{"compound": "4H-Ge", "space_group": "P63/mmc", "system": "at 8 GPa", "method": "CHGNet 0.3.0 (machine-learned potential)", "enthalpy relative to the diamond phase [meV/atom]": -4.660}